First-principles data

Formula; Symmetry; Functional; Atomic volume [Å³/atom]
TaNb2CN2; Immm; DFT-LDA; 10.6
Heusler MnCo2Ga; Fm-3m; PET-OMat-S (machine-learned potential); 11.5